First-principles data

* a-InGaZnO<sub>4</sub> (cooling rate 270 K/ps), O atom (bonded to 3 In and 1 Ga; 2.87 Å from the defect) at interstitial H (charge -1; as a hydroxyl; nearest metals Ga at 2.2 Å, In at 2.6 Å, In at 2.6 Å, Zn at 2.9 Å and In at 3.4 Å): r²SCAN (remark: not checked against measurements; a learned potential made the glass; it may ionize in a larger cell; metals trap two of the electrons, and in HSE06 such forms are almost never as stable as charge +1; without the cell's charged background, about 0.2 eV higher per unit of positive charge; with the core hole its sign may differ) initial-state contribution to the O 1s binding energy shift from the average over O atoms in the defect-free film 0.20 eV, initial-state ΔBE(O 1s) vs. the same atom without the defect -0.01 eV
* amorphous In-Ga-Zn-O (In:Ga:Zn = 5:1:6), O atom (bonded to 2 In, 1 Ga and 1 Zn; 3.60 Å from the defect) at an O vacancy (charge +2; the missing O was bonded to 3 In; nearest metals In at 2.3 Å, In at 2.5 Å, In at 3.0 Å, In at 3.2 Å and In at 3.3 Å): r²SCAN (remark: not checked against measurements; a learned potential made the glass; includes a lasting rearrangement of the glass; without the cell's charged background, about 0.2 eV higher per unit of positive charge; with the core hole its sign may differ) initial-state contribution to the O 1s binding energy shift from the average over O atoms in the defect-free film 0.61 eV, initial-state ΔBE(O 1s) vs. the same atom without the defect 0.25 eV